Computed values

## m-HfO2, Zr(Hf)–O(i) pair, charge -1, spin 1/2, about C1 symmetry, nucleus: Hf with 8 O at 2.05 to 2.32 Å, 2.18 Å from the atom with the most spin
HSE06 results
remark: this charge is never the stable one; the isotropic part lacks core polarization
smallest-magnitude principal value of the ¹⁷⁷Hf hyperfine tensor: -20.1 MHz
¹⁷⁷Hf HFC principal value Aii (second largest in magnitude): -21.0 MHz
hafnium-177 hyperfine interaction tensor eigenvalue farthest from zero: -22.6 MHz